crystal, system, theory, remark, result
HfF4(100), "ligand transfer F* + AlCl3 → Cl* + AlFCl2, which hands Cl to a top Hf atom (originally bonded to 6 F), 1.52 nm² cell", rev-vdW-DF2//r²SCAN+rVV10, not checked against measurements, "initial-state adsorption energy E_ads (negative values indicate binding) -1.42 eV; overall reaction energy, separated reactants to separated products 0.01 eV; final-state energy before desorption, relative to the separated reactants -1.53 eV; E_des of the gaseous product 1.54 eV"
aqueous-phase scission of the scandium–oxygen bond in ScCl2(H2O)-OSc(OH)2(H2O) (a molecular model for Sc2O3) by H2O2 (whose oxygen–oxygen bond stays intact), "3 addl. explicit H2O, 1 M etchant, alt. path (not lowest found), ligand association at the metal first", PBE0-D3(BJ)/SMD//B3LYP-D4, "this method missed its lab check; the metal has fewer neighbors than in many solids, so may react far more easily than its film; the metal may hold too few waters; ωB97M-V's barriers on metals are below measured ones; forms with a further bridge, which can be much lower, were left out", ΔG‡ at 25 °C (maximum rise in G from the reactants or any prior minimum) 44.6 kJ mol⁻¹